Calculated properties

When a (10-10)-oriented NiScTi surface in #189 (3.6 Å slab) is calculated with r²SCAN, the net magnetization is 0.40 Bohr magnetons per atom.

When a slab cut parallel to the (010) plane of Cu3GeO4 (thickness ≈ 11 Å, indices referred to the ordered cell, S substituted for the outermost O) is calculated with HSE06, the net magnetization is 0.07 Bohr magnetons per atom.

We ran optPBE-vdW on Cu5NiPt4 in #12 and found that its net magnetization is 0.03 Bohr magnetons per atom.

When Co2Pd in #189 is calculated with HSE06 (remark: doubtful: the cells may be in different spin or electronic states, so their differences needn't come from the stated change), the net magnetization is 1.41 Bohr magnetons per atom.

We ran PBEsol on a (001)-oriented Co5Mn6Ni surface in #71 (12.0 Å slab) and found that its net magnetization is 2.05 Bohr magnetons per atom.

When Fe2Se4Sr in #87 is calculated with TM, the net magnetization is 0.86 Bohr magnetons per atom.

When a (110)-oriented BCo2Ni surface in #82 (11.8 Å slab) is calculated with HSE06 (remark: doubtful: the cells may differ in a second way, such as a distortion that only some of them made, so their differences needn't come from the stated change), the net magnetization is 1.00 Bohr magnetons per atom.

When CsF6Os in #166 is calculated with mBEEF, the net magnetization is 0.38 Bohr magnetons per atom.

We ran WC on Bi2F8Fe in #12 and found that its net magnetization is 0.36 Bohr magnetons per atom.

We ran v2-sregTM on a (11-20)-oriented AsMn2Sb surface in #187 (5.6 Å slab) and found that its net magnetization is 1.79 Bohr magnetons per atom.

When AlB3Co8 in #89 is calculated with OFR2, the net magnetization is 0.77 Bohr magnetons per atom.

When the (110) surface of NiWO4 in P2/c (10.6 Å film) is calculated with SCAN+rVV10 (remark: not the ground state), the net magnetization is 0.33 Bohr magnetons per atom.